First-principles data

According to transition-state theory on optB88-vdW//r2SCAN+rVV10, the reaction [C2H5O]* + Mo(NtBu)2(NMe2)2 → NMe2* + [C2H5O]Mo(NtBu)2(NMe2) (Mo(NtBu)2(NMe2)2 = bis(tert-butylimido)bis(dimethylamido)molybdenum) at a full inhibitor layer of ethanol (bound by EtOH → C2H5O* + ½ H2; 6.7 per nm²) on clean (110) surface of tungsten (surface cell area 1.48 nm², p = 10 Pa) (remark: not checked against measurements; a higher saddle may lie on the way; an inhibitor lifts off the surface, over an unknown barrier; from a constrained structure, not a true saddle; the separated products may be too high; with estimated vibrations) has a log10 of the net rate per site in s⁻¹, ignoring competing reactions (150 °C) of -27.7, a log10 of the net rate per site in s⁻¹, ignoring competing reactions (250 °C) of -23.7 and a log10 of the net rate per site in s⁻¹, ignoring competing reactions (350 °C) of -20.9. According to PBEsol, polar orthorhombic HfO2 (space group Pca2_1) with 12.5% of the cations replaced by Sc and 12.5% by Ta (fully relaxed Hf24Sc4Ta4O64 supercell, one special quasi-random structure) (remark: not checked against measurements) has a lattice constant a of 5.211 Å, a lattice constant b of 4.993 Å and a lattice constant c of 5.024 Å. According to optB88-vdW//rev-vdW-DF2, a (0001) slab of Ni2Al3 (space group P-3m1) (outer planes as cut: Al/Ni/Al/Al at depths of 0.0/0.7/1.7/3.2 Å, axes: 4.0 × 4.0 × 4.9 Å) (remark: not checked against measurements) has a work function of 4.47 eV. According to r2SCAN + a Boltzmann size-effect model, CaZn5 (space group P6/mmm) (monocrystalline with (10-11) top facet, current flow along [-12-10], zero surface specularity) (remark: not checked against measurements; its bulk resistivity comes from a calculation that missed its lab check) has a thin-film resistivity at 295 K (5 nm thick) of 23.0 μΩ cm, a thin-film resistivity at 295 K (10 nm thick) of 18.9 μΩ cm and a thin-film resistivity at 295 K (20 nm thick) of 16.6 μΩ cm.